First-principles data

crystal & system & method & remark & Fermi level position above the GaN VBM where the stable charge state changes between +3 and +1 [eV] \\
\hline
N vacancy near the interface of a Si3N4 layer on the polar faces of GaN & 1.2 Å into the amorphous Si3N4 from interface 1, the Ga face, (0001), of GaN against Si3N4, at a site bonded to 1 Ga + 2 Si & HISS & one site in one model; the same calculation in HSE06 missed its lab check & 1.26 \\